PtRuO4 [P21/c] | DFT-r2SCAN | nearest neighbours (Ru–O): 1.96 Å | nearest neighbours (Pt–O): 1.98 Å
trigonal Hf₃VMn₈ [P3m1] | DFT-r2SCAN | nearest neighbours (Mn–Mn): 2.48 Å | nearest neighbours (Hf–Mn): 2.91 Å | nearest neighbours (Hf–V): 2.93 Å
trigonal NaMnNpBr₆ [P-31c] | r2SCAN+U | nearest neighbours (Mn–Br): 2.71 Å | nearest neighbours (Np–Br): 2.91 Å | nearest neighbours (Na–Br): 3.02 Å
cubic K₂TmPuO₆ [Fm-3m] | DFT-r2SCAN | nearest neighbours (Pu–O): 2.00 Å | nearest neighbours (Tm–O): 2.20 Å | nearest neighbours (K–O): 2.97 Å
tetragonal K₂BaPuF₈ [I-4m2] | r2SCAN+U | nearest neighbours (Pu–F): 2.28 Å | nearest neighbours (Ba–F): 2.65 Å | nearest neighbours (K–F): 2.68 Å
tetragonal Mg₂AgIn [P4/mmm] | DFT-r2SCAN | nearest neighbours (Mg–Ag): 2.86 Å | nearest neighbours (Mg–In): 3.12 Å
Sr2MnPaS6 [P21/c] | DFT-r2SCAN | nearest neighbours (Mn–S): 2.37 Å | nearest neighbours (Pa–S): 2.57 Å | nearest neighbours (Sr–S): 3.00 Å
hexagonal ScIr₆Si₄ [P-6m2] | DFT-r2SCAN | nearest neighbours (Ir–Si): 2.35 Å | nearest neighbours (Sc–Si): 3.00 Å
Rb3HoSb2Te6 [C2/m] | r2SCAN+rVV10 | nearest neighbours (Ho–Te): 3.08 Å | nearest neighbours (Sb–Te): 3.09 Å | nearest neighbours (Rb–Te): 3.62 Å
Ca3CoN3 [P63/m] | DFT-r2SCAN | nearest neighbours (Co–N): 1.82 Å | nearest neighbours (Ca–N): 2.42 Å
monoclinic La₃Ni₄Cu₂ [C2/m] | DFT-r2SCAN | nearest neighbours (Ni–Cu): 2.43 Å | nearest neighbours (La–Ni): 2.68 Å
orthorhombic CdInSnS₄ [Imma] | DFT-r2SCAN | nearest neighbours (Cd–S): 2.53 Å | nearest neighbours (In–S): 2.63 Å | nearest neighbours (Sn–S): 2.69 Å
monoclinic RbFeCrS₃ [P2₁/m] | DFT-r2SCAN | nearest neighbours (Fe–S): 2.25 Å | nearest neighbours (Cr–S): 2.37 Å | nearest neighbours (Rb–S): 3.27 Å
Cs2RbYF6 [P-1] | DFT-r2SCAN | nearest neighbours (Y–F): 2.17 Å | nearest neighbours (Rb–F): 2.72 Å | nearest neighbours (Cs–F): 3.00 Å
tetragonal MgRu₂Ga₂ [P4/mbm] | DFT-r2SCAN | nearest neighbours (Ru–Ga): 2.54 Å | nearest neighbours (Mg–Ru): 2.63 Å
Pd4GaBi5 [C2/m] | DFT-r2SCAN | nearest neighbours (Pd–Ga): 2.59 Å | nearest neighbours (Pd–Bi): 2.80 Å